At the PBEsol on r2SCAN+rVV10 geometries level, a free-standing (100) slab of tetragonal (P42/nmc) Hf0.5Zr0.5O2 with 8 cation layers (indices for lattice parameters 3.6, 3.6 and 5.2 Å, cation planes alternately Hf and Zr, 2×1 slab, pristine surfaces) (remark: not checked against measurements) shows an energy of the crystal that it was cut from relative to the bulk monoclinic (P21/c) phase of 106.7 meV per cation.
At the r2SCAN on r2SCAN+rVV10 geometries level, a free-standing (100) film of 8 cation layers cut from tetragonal (P42/nmc) ZrO2 (indexed on a 3.6 × 3.6 × 5.2 Å cell, with 1 × (O replaced by NH) on each face per 37 Å² cell) (remark: not checked against measurements) shows an energy of the crystal that it was cut from relative to the bulk monoclinic (P21/c) phase of 79.8 meV per cation.
According to one-shot HSE06 on r2SCAN+rVV10 orbitals and geometries, a free-standing (101) slab of tetragonal (P42/nmc) HfO2 with 5 cation layers (orientation given for a 3.6 × 3.6 × 5.2 Å bulk cell, each surface carrying 3 adsorbed HCl per 45 Å²) (remark: not checked against measurements) has an energy of the crystal that it was cut from relative to the bulk monoclinic (P21/c) phase of 155.5 meV per cation.